Formula, Symmetry, Method, Remark, Formation energy [eV per atom], observed
AlB2-type MgB2, -, DFT (PBEsol), -, -0.13, formation enthalpy -13.3 kcal/mol (298 K)
ordered InP0.4As0.6, "C2, no. 5", r2SCAN+D3(BJ)-ATM, doubtful: it includes the strain energy of another functional's geometry, -0.37, -